NbV₂O₆ (Cc, #9) by r2SCAN+U → magnetic moment 0.33 Bohr magnetons per atom
Mg₃MoN₄ (C2/m, #12) by r²SCAN → magnetic moment 0.00 Bohr magnetons per atom